At the r²SCAN level, the (100) surface of BaIrRhSi2 in I-4m2 (6.1 Å film) shows an average distance from each atom to its closest neighbor of 2.549 Å, a vertical distance between the film's topmost and bottommost nuclei of 5.177 Å and a shortest nearest-neighbor distance of 2.276 Å.
At the GGA-PBEsol level, a (100) surface slab of YPdBC (approximately 9 Å thick, indexed in the ordered unit cell, with Pt on the outermost Pd sites) shows an average distance from each atom to its closest neighbor of 1.883 Å, a geometric thickness (center to center of the outermost atoms) of 7.544 Å and a substituent–host NN distance in the slab of 2.175 Å.
At the r²SCAN level, Sr2NiCu (11-20) in R3m (slab thickness = 4.2 Å) shows an average distance from each atom to its closest neighbor of 2.570 Å, a vertical distance between the film's topmost and bottommost nuclei of 2.409 Å and a shortest nearest-neighbor distance of 2.262 Å.
According to GGA-PBEsol, the (110) surface of Co3Pt5 in P4/mmm (7.6 Å film) has an average distance from each atom to its closest neighbor of 2.526 Å, a vertical distance between the film's topmost and bottommost nuclei of 5.681 Å and a shortest nearest-neighbor distance of 2.498 Å.
At the r²SCAN level, TaRu5Si4 (110) in P4/mmm (slab thickness = 4.1 Å) shows an average distance from each atom to its closest neighbor of 2.488 Å, a vertical distance between the film's topmost and bottommost nuclei of 2.316 Å and a shortest nearest-neighbor distance of 2.449 Å.
According to r²SCAN, the (001) surface of Au3Cu2 in C2/m (13.4 Å film) has an average distance from each atom to its closest neighbor of 2.624 Å, a vertical distance between the film's topmost and bottommost nuclei of 12.09 Å and a shortest nearest-neighbor distance of 2.561 Å.
According to GGA-PBEsol, a (010) surface slab of Bi5Sb7 (film thickness ca. 13 Å, Miller–Bravais indices {11-20} in the hexagonal parent, Sn substitution at the outermost Sb positions) has an average distance from each atom to its closest neighbor of 2.982 Å, a geometric thickness (center to center of the outermost atoms) of 11.69 Å and a substituent–host NN distance in the slab of 2.915 Å.
At the rVV10 level, a 2D form of Nb3VTe8 in R-3m (2L) (remark: not the ground state) shows an average distance from each atom to its closest neighbor of 2.802 Å, a geometric thickness (center to center of the outermost atoms) of 10.79 Å and an average spacing between neighboring layers of 7.064 Å.
At the r²SCAN level, Ti5ZnSb2 (101) in I4/mcm (slab thickness = 11.4 Å) shows an average distance from each atom to its closest neighbor of 2.690 Å, a vertical distance between the film's topmost and bottommost nuclei of 10.22 Å and a shortest nearest-neighbor distance of 2.533 Å.
According to r²SCAN, LaYNi4Sn2 (11-20) in P-6m2 (slab thickness = 10.9 Å) has an average distance from each atom to its closest neighbor of 2.608 Å, a vertical distance between the film's topmost and bottommost nuclei of 9.005 Å and a shortest nearest-neighbor distance of 2.515 Å.
According to GGA-PBEsol, MgGa5 (110) in C2/m (slab thickness = 3.7 Å) has an average distance from each atom to its closest neighbor of 2.633 Å, a vertical distance between the film's topmost and bottommost nuclei of 2.535 Å and a shortest nearest-neighbor distance of 2.588 Å.
According to r²SCAN, BSi2P (110) in I-42d (slab thickness = 12.3 Å) has an average distance from each atom to its closest neighbor of 2.039 Å, a vertical distance between the film's topmost and bottommost nuclei of 10.96 Å and a shortest nearest-neighbor distance of 1.885 Å.
At the r²SCAN level, PtCu2 (11-20) in P-3m1 (slab thickness = 5.3 Å) shows an average distance from each atom to its closest neighbor of 2.485 Å, a vertical distance between the film's topmost and bottommost nuclei of 4.036 Å and a shortest nearest-neighbor distance of 2.409 Å.
At the HSE06 level, the (010) surface of HgSbTeI in Cm (8.5 Å film) shows an average distance from each atom to its closest neighbor of 2.752 Å, a vertical distance between the film's topmost and bottommost nuclei of 7.335 Å and a shortest nearest-neighbor distance of 2.678 Å.
According to r²SCAN, Nb4WSi3 (101) in I4/mcm (slab thickness = 6.7 Å) has an average distance from each atom to its closest neighbor of 2.581 Å, a vertical distance between the film's topmost and bottommost nuclei of 5.577 Å and a shortest nearest-neighbor distance of 2.528 Å.
According to GGA-PBEsol, the (10-11) surface of Co3Ge2 in R-3m (16.6 Å film) has an average distance from each atom to its closest neighbor of 2.372 Å, a vertical distance between the film's topmost and bottommost nuclei of 15.60 Å and a shortest nearest-neighbor distance of 2.343 Å.
According to r²SCAN, Au6Zn8Ga (0001) in R-3 (slab thickness = 10.7 Å) has an average distance from each atom to its closest neighbor of 2.571 Å, a vertical distance between the film's topmost and bottommost nuclei of 8.954 Å and a shortest nearest-neighbor distance of 2.543 Å.
According to GGA-PBEsol, a (110) surface slab of HfTiMoNi (roughly 9 Å in thickness, outermost Ni sites occupied by Pt) has an average distance from each atom to its closest neighbor of 2.647 Å, a geometric thickness (center to center of the outermost atoms) of 6.809 Å and a substituent–host NN distance in the slab of 2.662 Å.
At the r²SCAN level, Ti5WRu4 (110) in P4/mmm (slab thickness = 8.6 Å) shows an average distance from each atom to its closest neighbor of 2.593 Å, a vertical distance between the film's topmost and bottommost nuclei of 6.518 Å and a shortest nearest-neighbor distance of 2.511 Å.
At the r²SCAN level, Pd4In3Al (110) in P4/mmm (slab thickness = 8.9 Å) shows an average distance from each atom to its closest neighbor of 2.686 Å, a vertical distance between the film's topmost and bottommost nuclei of 7.127 Å and a shortest nearest-neighbor distance of 2.503 Å.
At the r²SCAN level, PdTe (11-20) in R3m (slab thickness = 5.5 Å) shows an average distance from each atom to its closest neighbor of 2.683 Å, a vertical distance between the film's topmost and bottommost nuclei of 3.889 Å and a shortest nearest-neighbor distance of 2.679 Å.
At the r²SCAN level, InMnVF6 (11-20) in P312 (slab thickness = 11.0 Å) shows an average distance from each atom to its closest neighbor of 1.994 Å, a vertical distance between the film's topmost and bottommost nuclei of 10.08 Å and a shortest nearest-neighbor distance of 1.834 Å.
According to r²SCAN, the (11-20) surface of RhPt3 in R-3m (6.9 Å film) has an average distance from each atom to its closest neighbor of 2.616 Å, a vertical distance between the film's topmost and bottommost nuclei of 5.274 Å and a shortest nearest-neighbor distance of 2.572 Å.
At the r²SCAN level, MgSeO3 (100) in Pnma (slab thickness = 8.8 Å) shows an average distance from each atom to its closest neighbor of 1.795 Å, a vertical distance between the film's topmost and bottommost nuclei of 7.904 Å and a shortest nearest-neighbor distance of 1.710 Å.
At the r²SCAN level, CaIrSn (10-10) in P-62m (slab thickness = 6.2 Å) shows an average distance from each atom to its closest neighbor of 2.729 Å, a vertical distance between the film's topmost and bottommost nuclei of 5.036 Å and a shortest nearest-neighbor distance of 2.597 Å.
According to HSE06, K2HgCl4 (001) in C2/m (slab thickness = 13.8 Å) has an average distance from each atom to its closest neighbor of 2.761 Å, a vertical distance between the film's topmost and bottommost nuclei of 11.28 Å and a shortest nearest-neighbor distance of 2.391 Å.
At the GGA-PBEsol level, the (100) surface of FePdNi in I4mm (3.9 Å film) shows an average distance from each atom to its closest neighbor of 2.398 Å, a vertical distance between the film's topmost and bottommost nuclei of 2.806 Å and a shortest nearest-neighbor distance of 2.244 Å.
According to r²SCAN, Pd2B (110) in Pnnm (slab thickness = 6.9 Å) has an average distance from each atom to its closest neighbor of 2.083 Å, a vertical distance between the film's topmost and bottommost nuclei of 5.956 Å and a shortest nearest-neighbor distance of 2.047 Å.
According to GGA-PBEsol, a (11-20) surface slab of WTi2VC4 (roughly 8 Å in thickness, outermost Ti sites occupied by Hf) has an average distance from each atom to its closest neighbor of 2.048 Å, a geometric thickness (center to center of the outermost atoms) of 6.257 Å and a substituent–host NN distance in the slab of 2.135 Å.
According to HSE06, the (001) surface of BaAs2P in C2/m (9.0 Å film) has an average distance from each atom to its closest neighbor of 2.567 Å, a vertical distance between the film's topmost and bottommost nuclei of 7.998 Å and a shortest nearest-neighbor distance of 2.272 Å.
At the r²SCAN level, Mg3HfAu4 (110) in P4/mmm (slab thickness = 11.4 Å) shows an average distance from each atom to its closest neighbor of 2.809 Å, a vertical distance between the film's topmost and bottommost nuclei of 9.383 Å and a shortest nearest-neighbor distance of 2.750 Å.
According to r²SCAN, the (110) surface of ScTi4Ir5 in P4/mmm (6.2 Å film) has an average distance from each atom to its closest neighbor of 2.624 Å, a vertical distance between the film's topmost and bottommost nuclei of 4.577 Å and a shortest nearest-neighbor distance of 2.537 Å.